Task: estimate the HSE06 result for CaCuCN (P4/nmm).
Answer: calculated bandgap 0.00 eV

Q: What does r2SCAN give for SbAlF$_{6}$ (R$\bar{3}$, No. 148)?
A: The wavenumber of the lowest-lying optical phonon at the Brillouin zone centre (negative if imaginary) is 120.6 1/cm.

Q: What does r2SCAN give for CsLaTe2O8 (P-3m1) (remark: without LO-TO splitting)?
A: The highest Γ-point phonon frequency is 874 1/cm.

Q: What does PBEsol give for Cs$_{2}$MgH$_{4}$ (I4/mmm, No. 139)?
A: The ΔE$_{f}$ is -0.29 eV atom⁻¹.

Task: estimate the r2SCAN result for HfZrCO (P4/mmm, No. 123).
Answer: average volume per atom 12.2 Å3/atom

Q: What does PBEsol give for SrLaAsS (R3m) (+3.6% shear strain between [11-20] and [0001]) (remark: doubtful)?
A: The mean high-frequency relative permittivity is 9.707 and the orientationally averaged refractive index in the long-wavelength limit is 3.116.

Task: estimate the r2SCAN result for YNiGa$_{2}$ (R$\bar{3}$m, No. 166) (lattice parameters set to YNiSi$_{2}$ values).
Answer: electrical resistivity at 300 K 21.0 μΩ-cm

Task: estimate the LDA result for InSn (P4/mmm, No. 123).
Answer: density of electronic states g(E) within roughly 0.2 eV on either side of the Fermi level 0.489 states/eV per atom